Calculations on CaMgS2 (space group R-3m) (temperature: 300) with Boltzmann equation in PET-MAD, on a structure that the potential relaxed and DFT didn't yield an average lattice thermal conductivity at room temperature from the Boltzmann transport equation with a machine-learned potential of 9.86 W m-1 K-1, a largest eigenvalue of the κl tensor at room temperature (MLIP + BTE) of 11.15 W m-1 K-1, a lattice thermal conductivity along the least conductive direction at room temperature (BTE, machine-learned potential) of 9.21 W m-1 K-1, a max-to-min anisotropy ratio of the phonon thermal conductivity at room temperature from BTE calculations with a machine-learned force field of 1.21, a κL,avg (300 K, isotopically pure, BTE, MLIP) of 10.24 W m-1 K-1 and a phonon ⟨Γ/ω⟩ at room temperature (MLIP, BTE) of 1.32 %. With r2SCAN+rVV10, we obtain for CaTe (space group Pm-3m) a net spin moment of 0.00 μB per atom. With HSE06+D3, we obtain for NaGeTaO5 (space group C2/c) an enthalpy of formation of -2.39 eV per atom. Experimentally, RuO2 (rutile, P42/mnm) has a bulk modulus of 270 GPa (K' assumed 4). With r2SCAN+rVV10, we obtain for orthorhombic ruthenia (space group Pbcn, No. 60) a bulk modulus of 257 GPa. With DFT-PBEsol, we obtain for a (110) slab of orthorhombic ZrHf₃B₄N (space group Pmmm, No. 47) a WF of 3.70 eV. With r2SCAN+rVV10, we obtain for cubic RaGe₂Te₃Se₂ (space group Fd3̄m, No. 227) (temperature: 300) a lattice contribution to the thermal conductivity at room temperature, maximized over direction (Boltzmann equation, r2SCAN functional) of 0.34 W m-1 K-1, a directionally averaged lattice thermal conductivity κl at room temperature for a monoisotopic composition (Peierls–Boltzmann equation, r2SCAN) of 0.35 W m-1 K-1, a four-phonon scattering fraction for heat-carrying modes at room temperature from the Boltzmann transport equation with r2SCAN of 27.1 %, a Λ50 at room temperature (phonon BTE, r2SCAN) of 14.8 nm, a κ_lat along the a axis at room temperature from the phonon Boltzmann equation in r2SCAN of 0.34 W m-1 K-1 and a b-axis lattice thermal conductivity at room temperature from the Boltzmann transport equation with r2SCAN of 0.34 W m-1 K-1. With optB86b-vdW, we obtain for orthorhombic LiAl₅ intermetallic (space group Cmcm, No. 63) a density of 2.38 g/cc, a decomposition energy (negative if stable) of 38 meV/atom and a DOS at EF of 0.43 per eV per atom. With G₀W₀@r2SCAN, with spin-orbit coupling where it matters, at 300 K, we obtain for cubic zinc niobium selenide (ZnNb₄Se₈) (space group F4̄3m, No. 216) (start: r²SCAN, carriers: electrons) an electron DOS effective mass (G0W0) of 3.40 mₑ.